Calculated properties

When the band of the Zn-C stretch of CH2 bonded to C and Zn (one mode per cell) at the reacting site after the step ZnEt2 → ZnEt* + Et* on bare Rh(111) (1.0 nm² cell) is calculated with r2SCAN+rVV10 (remark: not checked against measurements; the product may have lower forms), the infrared intensity (per cell, field normal to the surface) is 3.4 km/mol.